crystal & symmetry & case & functional & remark & result \\
\hline
alpha-quartz SiO2 & #154 & point defect Cu_i & DD-RSH-CAM & a lower state may be missing; this method missed its lab check & most positive stable charge 2 e; lowest value of q among the stable charge states -1 e \\
Zn13Rh & #12 & r2SCAN-optimized geometry, lattice parameters a > b > c & PBEsol + Boltzmann transport with a constant mean free path & the same calculation in r2SCAN missed its lab check & nH(295 K) from the magnitude of the mean Hall coefficient 5.49 ×10²² cm⁻³; 295 K Hall mobility per nm of MFP 0.753 cm² V⁻¹ s⁻¹ \\
amorphous In-Ga-Zn-O (In:Ga:Zn = 1:1:4) & - & Zn atom (bonded to 4 O at 1.96 to 2.05 Å) (the lower in coupling of 2 such), quenched sample no. 4, free of defects & LAK on r2SCAN geometries & such values missed their lab check; a learned potential made the glass & ⁶⁷Zn quadrupolar coupling constant C_Q 18.0 MHz \\
short-circuited capacitor of tetragonal P4mm BaTiO3(001) with Ru-terminated RuAl(001) electrodes & - & 16 cation planes thick, ending in TiO2 below and BaO above, CsCl-type RuAl strained to fit the film, abrupt single-domain model, polarized away from the top interface, planes counted from the interface that the polarization points away from & r2SCAN+rVV10 & not checked against measurements; the electrode is strained by up to 5.9% & cation–anion polar displacement along the film normal in cation plane 7 0.12 angstrom; cation–anion polar displacement along the film normal in cation plane 8 0.14 angstrom; cation–anion polar displacement along the film normal in cation plane 9 0.12 angstrom; cation–anion polar displacement along the film normal in cation plane 10 0.13 angstrom; cation–anion polar displacement along the film normal in cation plane 11 0.12 angstrom; cation–anion polar displacement along the film normal in cation plane 12 0.13 angstrom \\
clean Ru(0001) & - & reaction [C2H5S]* + Ru(EtCp)2 → EtCp* + [C2H5S]Ru(EtCp) (Ru(EtCp)2 = bis(ethylcyclopentadienyl)ruthenium) at a full inhibitor layer of ethanethiol (bound by EtSH → C2H5S* + ½ H2; 6.3 per nm²), less one molecule per cell,, 10 Pa gas pressure, 1.57 nm² cell & transition-state theory on rev-vdW-DF2//r2SCAN+rVV10 & not checked against measurements; from a constrained structure, not a true saddle; the final products' energy is unknown; with estimated vibrations & log10 of the site-normalised net rate (s⁻¹) at 150 °C, parallel reactions not considered -56.7; log10 of the site-normalised net rate (s⁻¹) at 250 °C, parallel reactions not considered -46.2; log10 of the site-normalised net rate (s⁻¹) at 350 °C, parallel reactions not considered -39.0 \\
clean α-Al2O3(0001) slab & - & surface Al atom (bonded to 3 O, and to O of the adsorbate; 0.3 Å above the adsorbate-free surface's top heavy atom; one of 2 alike) beside intact adsorbed CoCp(CO)2, adsorption density 0.73 nm⁻² & r2SCAN+rVV10 & - & minimum bond distance r_min(Al–O) 1.70 angstrom; d_max(Al–O) 1.71 angstrom; aluminum–oxygen bond distance to the adsorbate 2.01 angstrom \\
surface reaction Al(CH3CH(CH2)CH3)Cl(ads) → Al(CH3CH(CH2)CH3)(ads) + Cl(ads) on IrAl(110) with Al/Ir termination & - & - & optB88-vdW//rev-vdW-DF2 & this method puts whole depositions too far uphill & energy change of the surface reaction, each species adsorbed on its own 0.21 eV \\
β-Si3N4(0001) with surface densities of 6.0 nm⁻² for NH2 and 6.0 nm⁻² for NH & - & band of the N-H stretch of hydrogen-bonded NH2 bonded to two Si (the lower in wavenumber of 2 such; one mode per cell) at the reacting site before the step N-MoF5* + N2H4 → N-MoF4(NHNH2)* + HF (earlier: MoF6 binds at N-H and loses F as HF; one surface proton had also moved), cell area 1.5 nm² & r2SCAN+rVV10 & such values missed their lab check in r2SCAN+rVV10 & harmonic vibrational wavenumber ν̃ 2935 cm^-1; harmonic wavenumber after deuteration (H → D) 2145 cm^-1 \\
dissociation of adsorbed Al(C2H5)F2 into adsorbed AlF2 and C2H5 on the Al-terminated Al3Ti(110) surface & - & - & rev-vdW-DF2 & this method missed its lab check; the top lies below the separated reactants or products & reaction barrier measured from the adsorbed reactant 0.50 eV; transition-state energy relative to the gas-phase reactant -1.42 eV \\
CoH(PF3)(a) → Co(PF3)(a) + H(a) on CoAl(110)-Al/Co & - & - & rev-vdW-DF2 & this method missed its lab check; a ligand is bound by another atom than usual; the program warned about an electronic state & reaction barrier measured from the adsorbed reactant 0.16 eV \\
gas-phase ligand-exchange reaction CuI + SiH2Cl2 → CuCl + SiH2ClI & - & - & ωB97X-D3(BJ) & - & d(Cu-I) for the reacting bond of reactant 1 2.37 angstrom; Mayer bond order of the reacting Cu-I bond in the first reactant 1.04; net charge on the Cu atom in reactant 1 by Hirshfeld partitioning 0.36 e; reacting Si-Cl bond distance in reactant 2 2.04 angstrom; MBO(Si–Cl) for the reacting bond in the second reactant 1.18; q_Hirshfeld(Si) in reactant 2 0.35 e \\
an isolated pair of neutral F and Na atoms & - & lowest electronic state found, head-on collision, by centre-of-mass energy & scalar-relativistic MP2 & not checked against measurements & minimum internuclear distance at a collision energy of 1000 eV 0.3061 angstrom; minimum internuclear distance at a collision energy of 3000 eV 0.1751 angstrom \\